First-principles data

compound	case	functional	remark	log10 of the net rate per site in s⁻¹, ignoring competing reactions (150 °C)	log10 of the net rate per site in s⁻¹, ignoring competing reactions (250 °C)	log10 of the net rate per site in s⁻¹, ignoring competing reactions (350 °C)	log10 of the net rate per site in s⁻¹, ignoring competing reactions (450 °C)
amorphous SiO2 film surface with an areal OH density of 4.1/nm²	reaction OH* + CF3C2H4SH → C3H4F3S* + H2O, A = 1.45 nm², P = 10 Pa	transition-state theory on ωB97M-V//r²SCAN+rVV10	r2SCAN+rVV10 missed its lab check on sticking probabilities; an unconfirmed saddle; one patch of a glass that a learned potential made; the slab has a lower form; with estimated vibrations	-11.2	-9.3	-8.0	-7.1
amorphous Si3N4 surface with 4.3 NH2 nm⁻² and 4.3 NH nm⁻²	reaction N-H* + Mo(NtBu)2(NMe2)2 → N-Mo(NtBu)2(NMe2)* + HNMe2 (Mo(NtBu)2(NMe2)2 = bis(tert-butylimido)bis(dimethylamido)molybdenum), A = 2.33 nm², P = 10 Pa	transition-state theory on ωB97M-V//r²SCAN+rVV10	r2SCAN+rVV10 missed its lab check on sticking probabilities; its edge-sharing tetrahedra may be unusually reactive; one patch of a glass that a learned potential made; the slab has a lower form	-0.4	-1.3	-1.9	-2.3